Simulation summary

Crystal, Case, Theory, Remark, Result
a-InGaZnO (In:Ga:Zn = 1:1:2), "18 Ga atoms, pristine, quenched model 7", LAK on r2SCAN geometries, such values missed their lab check; a learned potential made the glass, mean absolute ⁷¹Ga quadrupolar coupling constant C_Q over all sites 15.8 MHz; mean gallium-71 quadrupolar coupling magnitude C_Q for the 17 atoms with 4 oxygen nearest neighbours 15.5 MHz
a-InGaZnO (In:Ga:Zn = 1:2:1), "36 Ga atoms, pristine, quenched model 8", r2SCAN with semicore states, such values missed their lab check; a learned potential made the glass, mean absolute ⁷¹Ga quadrupolar coupling constant C_Q over all sites 15.6 MHz; mean gallium-71 quadrupolar coupling magnitude C_Q for the 18 atoms with 4 oxygen nearest neighbours 15.9 MHz; mean gallium-71 quadrupolar coupling magnitude C_Q for the 16 atoms with 5 oxygen nearest neighbours 15.1 MHz
amorphous In-Ga oxide (In:Ga = 1:2), "48 Ga atoms, defect-free, quenched sample 6", LAK on r2SCAN geometries, such values missed their lab check; a learned potential made the glass, mean absolute ⁷¹Ga quadrupolar coupling constant C_Q over all sites 18.9 MHz; mean gallium-71 quadrupolar coupling magnitude C_Q for the 33 atoms with 4 oxygen nearest neighbours 19.3 MHz; mean gallium-71 quadrupolar coupling magnitude C_Q for the 14 atoms with 5 oxygen nearest neighbours 17.2 MHz
amorphous In-Ga oxide (In:Ga = 1:5), "60 Ga atoms, defect-free, quenched sample 7", LAK on r2SCAN geometries, such values missed their lab check; a learned potential made the glass, mean absolute ⁷¹Ga quadrupolar coupling constant C_Q over all sites 17.0 MHz; mean gallium-71 quadrupolar coupling magnitude C_Q for the 26 atoms with 4 oxygen nearest neighbours 18.2 MHz; mean gallium-71 quadrupolar coupling magnitude C_Q for the 29 atoms with 5 oxygen nearest neighbours 16.4 MHz; mean gallium-71 quadrupolar coupling magnitude C_Q for the 5 atoms with 6 oxygen nearest neighbours 14.8 MHz
amorphous Ga-Zn-O with Ga:Zn = 1:2, "24 Ga atoms, pristine, quenched model 3", LAK on r2SCAN geometries, such values missed their lab check; a learned potential made the glass, mean absolute ⁷¹Ga quadrupolar coupling constant C_Q over all sites 14.0 MHz; mean gallium-71 quadrupolar coupling magnitude C_Q for the 23 atoms with 4 oxygen nearest neighbours 14.4 MHz